crystal & space group & functional & energy measured from that of the C2/m ordering with an unlike-pair fraction of 0% [meV per atom] \\
\hline
TaNbO5 & Cm & DFT-PBE & 2.206 \\